First-principles data

Q: What does r²SCAN give for MgZr4Cu (P4/mmm)?
A: The Bader volume averaged over Mg sites is 11.4 Å^3, the Bader volume averaged over Zr sites is 24.2 Å^3 and the Bader volume averaged over Cu sites is 19.5 Å^3.

Q: What does r²SCAN give for Y5IrAg4 (P4/mmm)?
A: The Bader volume averaged over Y sites is 16.4 Å^3, the Bader volume averaged over Ir sites is 29.7 Å^3 and the Bader volume averaged over Ag sites is 29.6 Å^3.